Calculated properties

PBEsol + dilute-defect thermodynamics with r2SCAN vibrations predicts that the Lu self-interstitial in Al2Lu in Fd-3m (in an open site, not as a dumbbell, lowest such form found) (remark: not checked against measurements) has a log10 ceq (per lattice site) at 400 °C, stoichiometric composition of -39.5, a log10 of the equilibrium defect concentration per lattice site at 400 °C with 0.2 at.% excess Al of -44.4 and a log10 of the equilibrium defect concentration per lattice site at 400 °C with 0.2 at.% excess Lu of -34.6.
DD-RSH-CAM gives a P-on-Se substitution in wurtzite cadmium selenide in P63mc (remark: spin-orbit coupling matters here, and is left out; a lower state may be missing; this method missed its lab check) a (+3/+1) level relative to the valence band maximum of 0.44 eV and a (+3/+1) level's depth below the conduction band minimum of 1.66 eV.